DFT results

At the r²SCAN level, Sr2Ni3P4 [P-4m2] shows a density of states within about 0.2 eV of the Fermi level of 0.497 states/eV per atom.
At the WC level, VNiPt2 [P4/mmm, no. 123] shows a density of states within about 0.2 eV of the Fermi level of 1.036 states/eV per atom, a mean Fermi velocity of 2.323 10⁵ m/s, a spin polarisation near the Fermi level of 82.16 % and a largest spin moment on one atom of 1.165 μB.
At the HISS level, NbVC [Cmmm, no. 65] shows a density of states within about 0.2 eV of the Fermi level of 0.383 states/eV per atom.
According to HSE06, Ba2MgAu [P3m1, no. 156] has a density of states within about 0.2 eV of the Fermi level of 0.952 states/eV per atom.
According to HSEsol+SOC, Ca3AuAl3Si2 [P-62m, no. 189] (remark: doubtful) has a density of states within about 0.2 eV of the Fermi level of 0.108 states/eV per atom.
At the BEEF-vdW level, Pb [Im-3m] shows a density of states within about 0.2 eV of the Fermi level of 0.628 states/eV per atom, a mean Fermi velocity of 12.28 10⁵ m/s and an energy relative to the fcc structure of 38.38 meV/atom.
At the r²SCAN level, AuSn2In [I-4m2, no. 119] shows a density of states within about 0.2 eV of the Fermi level of 0.382 states/eV per atom, a mean Fermi velocity of 10.77 10⁵ m/s, a Drude plasma energy (mean over directions) of 7.778 eV, a Drude plasma energy (in the basal plane) of 7.303 eV, a Drude plasma energy (along c) of 8.651 eV and a resistivity times mean free path, ρλ (mean over directions) of 10.77 10⁻¹⁶ Ω m².
According to PBEsol, VMnGa [I4mm, no. 107] (ε_[001] = +1.5%, uniaxial) has a density of states within about 0.2 eV of the Fermi level of 1.049 states/eV per atom, a mean Fermi velocity of 2.080 10⁵ m/s, an energy relative to the unstrained cell of 1.628 meV/atom and a uniaxial stress, positive in tension of 2.812 GPa.
According to AM05, Pt2AuZn3 [P4/mmm] (at 1.5 GPa) has a density of states within about 0.2 eV of the Fermi level of 0.260 states/eV per atom.
According to HSE06, ScMg6Y [P4/mmm, no. 123] has a density of states within about 0.2 eV of the Fermi level of 0.662 states/eV per atom, an elastic constant C11 of 84.91 GPa, an elastic constant C12 of 0.44 GPa, an elastic constant C13 of 42.83 GPa, an elastic constant C33 of 39.29 GPa and an elastic constant C44 of 44.06 GPa.
According to r²SCAN, Hf3Sn [Pm-3n, no. 223] (lattice fixed to that of Nb3Sn) has a density of states within about 0.2 eV of the Fermi level of 0.984 states/eV per atom.
According to BEEF-vdW, Zn2ScPd3 [P4/mmm, no. 123] has a density of states within about 0.2 eV of the Fermi level of 0.331 states/eV per atom.
At the r²SCAN+rVV10 level, A15 Cr3Si (biaxially strained by -3% in the (111) plane) shows a density of states within about 0.2 eV of the Fermi level of 0.614 states/eV per atom, an energy relative to the unstrained cell of 36.27 meV/atom and a mean in-plane stress, positive in tension of -18.14 GPa.
At the r²SCAN+SOC level, Hf2TaN [Cmmm, no. 65] shows a density of states within about 0.2 eV of the Fermi level of 0.389 states/eV per atom.
At the HSE06 level, Ca2HgCuP2 [P-6m2, no. 187] shows a density of states within about 0.2 eV of the Fermi level of 0.332 states/eV per atom, a shear modulus (Hill average) of 25.18 GPa, a Young's modulus (Hill average) of 66.31 GPa, an elastic constant C11 of 117.3 GPa, an elastic constant C12 of 55.18 GPa and an elastic constant C13 of 36.53 GPa.
Experimentally, FePt (chemically ordered) has an ordered moment of 2.8 μB (for Fe, neutron diffraction). At the r²SCAN level, FePt [P4/nmm, no. 129] (remark: doubtful: it relaxed to a cell whose proportions differ from the given one's by over 8%) shows a density of states within about 0.2 eV of the Fermi level of 0.605 states/eV per atom, a mean Fermi velocity of 4.160 10⁵ m/s, a spin polarisation near the Fermi level of -61.68 % and a largest spin moment on one atom of 3.189 μB.
At the rev-vdW-DF2 level, Ga3NAs2 [P3m1] shows a density of states within about 0.2 eV of the Fermi level of 0.097 states/eV per atom.
At the r²SCAN level, TbRu2B2 [I4/mmm, no. 139] (lattice fixed to that of TbFe2B2) (remark: doubtful: it relaxed to a cell whose proportions differ from the given one's by over 8%) shows a density of states within about 0.2 eV of the Fermi level of 1.251 states/eV per atom, a spin polarisation near the Fermi level of -44.85 % and a largest spin moment on one atom of 6.140 μB.
At the r²SCAN level, CuInSe2 [R3m, no. 160] shows a density of states within about 0.2 eV of the Fermi level of 0.091 states/eV per atom.
According to mBEEF, TaNbMoNi [F-43m, no. 216] has a density of states within about 0.2 eV of the Fermi level of 1.059 states/eV per atom and a mean Fermi velocity of 3.324 10⁵ m/s.
According to revTPSS, ZrPd2Al [Fm-3m] (on the lattice of ZrPd2In) has a density of states within about 0.2 eV of the Fermi level of 0.711 states/eV per atom and a mean Fermi velocity of 3.904 10⁵ m/s.
At the LDA level, TiNiCuAl [F-43m, no. 216] (under 12 GPa) shows a density of states within about 0.2 eV of the Fermi level of 0.462 states/eV per atom and a mean Fermi velocity of 3.245 10⁵ m/s.
According to AM05+SOC, BaRuPb2O6 [R-3] (on the lattice of CaRuPb2O6) has a density of states within about 0.2 eV of the Fermi level of 0.419 states/eV per atom, a largest spin moment on one atom of 0.673 μB and a largest orbital moment on one atom, in size of 0.030 μB.
According to HSE06, 1T-PdTe2 has a density of states within about 0.2 eV of the Fermi level of 0.379 states/eV per atom and a mean Fermi velocity of 7.094 10⁵ m/s.